Within PBEsol on HSE06 geometries, a Ca–F defect pair ($\mathrm{Ca_{Zr}}$–$\mathrm{F_{O}}$) in monoclinic zirconium dioxide (P2$_{1}$/c, no. 14) (charge 0, spin 1/2, on the O site with 3 Zr at a mean 2.09 Å, about C1 symmetry, nucleus: Zr with 7 O at 1.99 to 2.35 Å, 2.14 Å from the atom with the most spin) (remark: this charge is never the stable one; the isotropic part is numerically unsure by about 3 MHz; the isotropic part lacks core polarization) is found to have an a$_{iso}$(⁹¹Zr) of 8.64 MHz.

Within PBEsol ΔSCF on r2SCAN geometries, a Ta–H defect pair ($\mathrm{Ta_{W}}$–$\mathrm{H_{i}}$) in 2H-tungsten disulfide (P6$_{3}$/mmc, no. 194) (2H polytype, at the measured lattice, charge 0, atom: W with 1 H at 1.83 Å and 6 S at 2.39 to 2.44 Å, 1.8 Å from the defect) (remark: such values missed their lab check, which had only other elements) is found to have a change in tungsten 4f binding energy from its perfect-crystal value of 0.32 eV.

A Cu–vacancy defect pair ($\mathrm{Cu_{Zn}}$–$\mathrm{V_{Zn}}$) in ZnO (zinc oxide) (net spin 3 μB at charge 0 and 2 μB at charge -1) was studied in DD-r2SCAN (remark: a lower electronic state was found; such values missed their lab check), where its photon energy of vertical emission on electron capture at charge 0, if radiative equals 1.09 eV, its vertical photoionisation energy for electron release from charge state -1 equals 2.84 eV, its E$_{em}$^vert (h⁺ capture, initial q = -1) equals 0.51 eV and its E$_{abs}$ for hole photoemission to the valence band from q = 0 (vertical) equals 2.26 eV.

Within r2SCAN, the antipolar Pbca phase of ZrO$_{2}$ with Ca and Nb substituted on 6.25% and 12.5% of the cation sites, respectively (stress-free, one quasi-random Zr26Nb4Ca2O64 cell) (remark: not checked against measurements) is found to have a computed energy gap (counting any defect levels) of 3.2 eV.

Within r2SCAN+rVV10 with HSE06 band edges, Si in an interstitial position ($\mathrm{Si_{i}}$) in romarchite (tin monoxide) (in the growth that favours it most, with chemical potentials relative to the elements of -3.29 eV for Si) (remark: an unsure finite-size correction; a lower state may be missing; not checked against measurements) is found to have a defect formation energy ΔH$_{D}$,q (q = +2, E$_{F}$ = E$_{V}$) of 4.40 eV.

oxygen vacancy near the a-La$_{2}$O$_{3}$/a-HfO$_{2}$ interface (3.5 Å into the amorphous La2O3 from interface 1, at a site bonded to 4 La) was studied in TASK (remark: one site in one model; a metastable level in HSE06; the glass itself may hold the carrier; the defect moves or rebonds away from this site; includes a wider rearrangement of the stack; not converged with the cell's size; a lower structure may be missing; the same calculation in HSE06 missed its lab check), where its E(+2/+1) − E$_{V}$, with E$_{V}$ of amorphous La$_{2}$O$_{3}$ equals 4.49 eV.

Within r2SCAN, a Sr–Cu defect pair ($\mathrm{Sr_{Hf}}$–$\mathrm{Cu_{i}}$) in monoclinic hafnia (charge +1) is found to have a Bader charge on a single O atom at 1.4 Å from the defect centre of -1.15 e, a Bader charge on a single O atom at 1.5 Å from the defect centre of -1.15 e, a Bader charge on a single O atom at 2.4 Å from the defect centre of -1.35 e, a Bader charge on a single O atom at 2.7 Å from the defect centre of -1.28 e, a Bader charge on a single Hf atom at 2.8 Å from the defect centre of 2.60 e and a Bader charge on a single O atom at 2.9 Å from the defect centre of -1.35 e.

A Cl atom (bonded to 2 In of the surface) of reacted SiHCl3 (split into Cl2HSi (on O) and Cl (on In)) on In$_{2}$O$_{3}$(111) (bixbyite, clean surface) (coverage 0.56 per nm²) was studied in PBEsol ΔSCF on r2SCAN+rVV10 geometries (remark: not checked against measurements; other products may be lower), where its chemical shift ΔE$_{b}$ of the chlorine 2p3/2 binding energy relative to chlorine bonded to silicon in SiHCl$_{3}$ vapour equals -3.19 eV.